compound; space group; system; method; result
SrRbBr3; Pnma; -; HSE06 hybrid DFT; theoretical least direct gap 5.73 eV
PtSr2H4; I4/mmm; -; DFT (PBEsol); formation energy -0.59 eV per atom
Mg5SiSb2; R-3m; -; r2SCAN+rVV10; "hole mass in the heaviest direction 1.09 mₑ; holes' distance to the next band at their edge 0.25 eV; electrons' least distance to the next band, among the states near their edge 0.17 eV; holes' least distance to the next band, among the states near their edge 0.16 eV; complexity factor of the electrons 3.6"
FeKSeS; C2/m; -; r2SCAN meta-GGA; "density-of-states mass of the electrons 7.683 mₑ; electron mass in the lightest direction 2.758 mₑ; electron mass in the heaviest direction 21.159 mₑ; electrons' distance to the next band at their edge 0.03 eV; density-of-states mass of the holes 2.299 mₑ; hole mass in the lightest direction 0.824 mₑ"
AgBa2O2Cl; R-3m; -; G0W0@r2SCAN; theoretical excess of the least direct gap over the band gap by G0W0, before the exciton 0.00 eV
Cu2Sr2Br; P-6m2; -; DFT (PBEsol); phonon-limited resistivity at 300 K 17.3 μΩ cm
Al6NaGe; Cmcm; wavelength: 633, thickness: 10; r2SCAN+rVV10; "least plasma energy over polarisations 1.13 eV; reflectance at 633 nm 71 %; plasmonic quality −ε1/ε2 at 633 nm 0.46; lightness L* 88; redness a* 0.00; yellowness b* -6"
BeCuP; F-43m; -; HSE06 hybrid DFT; formation energy -0.18 eV per atom